DFT results

The (1-10) facet of Cd15Zn16AlPTe31 in P1 was studied in DFT (r2SCAN), where its surface energy per unit area equals 0.29 J/m^2. Within DFT (r2SCAN), the (111) facet of FeRuAl4 in F222 is found to have a surface energy per unit area of 1.93 J/m^2. The (001) surface of ZrNbN2 in P4/nmm was studied in DFT (r2SCAN), where its surface energy per unit area equals 1.32 J/m^2. The (10-1) facet of Cs15NaPd8I16Cl32 in C2 was studied in DFT (r2SCAN), where its surface energy per unit area equals 0.13 J/m^2.